| compound | symmetry | system | theory | remark | result |
|---|---|---|---|---|---|
| cubic TaNbWRu | F-43m | - | WC | doubtful: it includes the strain energy of another functional's geometry | ΔHf -0.22 eV/atom |
| tetragonal LaIr2Ge | I4_1/amd | La_{Ir}^× (site 2 of 3), 32-atom cell | DFT-PBEsol | - | DOS within ~0.4 eV of EF 0.425 states/eV per atom |
| WMo2Ge4Si2 | Fmm2 | (100) surface, 9.2 Å film | DFT-HSE06 | doubtful: it includes the strain energy of another functional's geometry | surface energy γ 2.19 J m⁻² |
| monoclinic Nb3MoCo8 | Cm | Nb_{Co}^× (site 6 of 6), 36-atom cell | SOGGA | - | DOS within ~0.4 eV of EF 1.412 states/eV per atom |
| Mn4FeRh7Si4 | P-43m | - | DFT-PBEsol | - | magnetization M 1.16 μB/atom |
| trigonal ZrNbCAs | P-3m1 | Vac_{As}^×, 32-atom cell | DFT-r2SCAN | - | DOS within ~0.4 eV of EF 0.296 states/eV per atom |
| orthorhombic Y6Au5Sn | Cmmm | (010) surface plane, 22.8 Å film | r2SCAN+D3(BJ) | - | E_vac − EF 3.42 eV |
| CsTe2O6 | Fd-3m | neutral Te vacancy, 36-atom cell, from the pure elements | DFT-HSE06 | doubtful: it includes the strain energy of another functional's geometry | formation energy 9.10 eV |
| YScIn2N4 | P4mm | (110) surface, 9.4 Å film | DFT-HSE06 | - | calculated minimum direct energy gap 1.800 eV |
| rhombohedral Y3SnC | R-3m | S_{C}, 1 in 7 | DFT-HSE06 | - | substitution energy -1.53 eV |
| TaMoO4 | I41md | (110) surface, 7.3 Å film | DFT-r2SCAN | - | mean nearest-neighbour (NN) spacing 1.932 angstrom; slab thickness between the outermost nuclei 7.504 angstrom; shortest nearest-neighbor distance 1.878 angstrom |
| trigonal Mn2Rh3Ge | P-3m1 | Mn_{Rh}^× (next to 2 Ge and 6 Mn), 36-atom cell, from the pure elements | DFT-r2SCAN | doubtful: it includes the strain energy of another functional's geometry | formation energy 1.63 eV |